Computed values

Task: estimate the RPBE//rev-vdW-DF2 result for NH2NH(a) → NHNH(a) + H(a) on the Ru(10-15) facet (remark: not checked against measurements).
Answer: reaction energy (each species adsorbed separately) -0.30 eV

Q: What does PBEsol ΔSCF on r2SCAN+rVV10 geometries give for a surface Si atom (bonded to 4 O; 2.8 Å below the surface's top heavy atom; one of 4 alike) of SiO2(101) (α-cristobalite, 4.9 Si–CH3 nm⁻²) (remark: its lab check passed, but had no case like this)?
A: The core-level Si 2p3/2 binding energy (from the vacuum level, calibrated to one measured line) is 107.27 eV.

Task: estimate the scalar-relativistic r2SCAN result for an isolated pair of neutral Ge and I atoms (lowest electronic state found, head-on collision, by centre-of-mass energy) (remark: not checked against measurements).
Answer: distance of closest approach (at 1000 eV) 0.660 Å and distance of closest approach (at 3000 eV) 0.4678 Å

Task: estimate the PBE0-D3(BJ)/SMD//B3LYP-D4 with no outer waters result for the aqueous-phase conversion of [Hf(OH)6]²⁻ to [Hf(C6H5O7)(OH)3]²⁻ with uptake of one C6H8O7 and release of 3 H2O (ligand, in any protonation state: citrate) (remark: not checked against measurements, and ωB97M-V/SMD's mean absolute error on binding constants is 8.1 log units).
Answer: log10 of the equilibrium constant at 25 °C 31.7

Q: What does PBEsol ΔSCF on HSE06 geometries give for an Al atom (bonded to 4 O at 1.73 to 1.85 Å; 2.0 Å from the defect's centre; 1.4 Å into the amorphous Al2O3 from the interface) at an O vacancy (charge +2; 0.5 Å into the amorphous Al2O3 from the interface) in a stack of amorphous HfO2 on amorphous Al2O3 (remark: atoms' shifts narrowly missed their lab check; one small model of the interface; includes a wider rearrangement of the stack; the frozen core made Al's shifts 12% off in test molecules)?
A: The core-level Al 2p binding-energy shift (relative to the same atom without the defect) is 0.94 eV, the initial-state part of the Al 2p shift (relative to the same atom without the defect) is 0.97 eV and the final-state (screening) part of the Al 2p shift (relative to the same atom without the defect) is -0.03 eV.

Q: What does a collision-limit estimate on CCSD(T)//PBE0-D3(BJ) give for the gas-phase reaction YCp2(NEt2) → YCp2 + NEt2 (remark: not checked against measurements; the program warned about an electronic state)?
A: The log10 of an upper bound on the high-pressure rate constant in s⁻¹ (200 °C) is -19.3, the log10 of an upper bound on the high-pressure rate constant in s⁻¹ (300 °C) is -12.4 and the log10 of an upper bound on the high-pressure rate constant in s⁻¹ (400 °C) is -7.6.

Task: estimate the LDA result for Mg-Ti co-doped wurtzite AlN with 12.5% Mg and 12.5% Ti on the cation sites (fully relaxed, one Al36Mg6Ti6N48 SQS, uniform switching through the layered hexagonal (P6_3/mmc) structure) (remark: the same calculation in r2SCAN+rVV10 missed its lab check; real films switch at far lower fields).
Answer: intrinsic coercive field from the path's steepest slope (forward) 13.5 MV/cm and intrinsic coercive field from the path's steepest slope (backward) 13.7 MV/cm

Task: estimate the r2SCAN+rVV10 result for substitutional Gd on the Ge site in rhombohedral germanium(II) telluride.
Answer: Bader charge of the Gd atom (defect charge +1) 1.70 e